Simulation summary

At the r2SCAN ΔSCF on r2SCAN+rVV10 geometries level, an N atom (in C4H13N2Si; bonded to 2 C and Si) of reacted SiH(NMe2)3 (split into C4H13N2Si (on Al and N) and C2H6N (on Al)) on bare AlN (10-10) substrate (1.08 nm⁻² coverage) (remark: not checked against measurements; other products may be lower) shows a N 1s core-level shift relative to N bonded to 2 C and Si in gas-phase SiH(NMe2)3 of -0.24 eV, an initial-state contribution to ΔE_B(N 1s), referenced to the N site with one Si and 2 C neighbors in HSi[N(CH3)2]3(g) of 0.87 eV and a final-state (screening) part of the N 1s shift (relative to N bonded to 2 C and Si in gaseous SiH(NMe2)3) of -1.11 eV. According to transition-state theory on rev-vdW-DF2//r2SCAN+rVV10, the reaction Cl* + H* → HCl(g) (recombinative desorption) at neighbouring atoms of two dimers in one row (Si-Cl and Si-H) on otherwise uncovered Si(001)-2×1 surface, one C atom buried just below the reacting site (surface cell area 2.36 nm²) (remark: r2SCAN+rVV10 missed its lab check on barriers; a bare dimer is flat rather than buckled in some state; a state with two lone dangling bonds may have a lower, spin-polarized form; the products lie above the transition state) has a common logarithm of the reaction rate constant over the barrier (s⁻¹) at T = 400 °C of -4.2, a common logarithm of the reaction rate constant over the barrier (s⁻¹) at T = 600 °C of -0.1, a common logarithm of the reaction rate constant over the barrier (s⁻¹) at T = 800 °C of 2.4 and a common logarithm of the reaction rate constant over the barrier (s⁻¹) at T = 1000 °C of 4.1. According to r2SCAN, zinc-blende SiC (3C, F-43m) containing 4.5×10²⁰ Sn atoms/cm³ in place of 0.926% of the C atoms (periodic dopants in charge state q = 0, undoped lattice parameters from r2SCAN) (remark: not checked against measurements) has a mean Δa/a_0 (free cell) of 0.351 %, a linear lattice strain per unit dopant concentration of 7.84 Å^3 and a computed change in E_g due only to the lattice strain from the dopants of 0.007 eV. According to PBEsol, the (312) twin grain boundary in C11b WSi2 (remark: not checked against measurements) has a grain boundary energy of 2.131 J/m².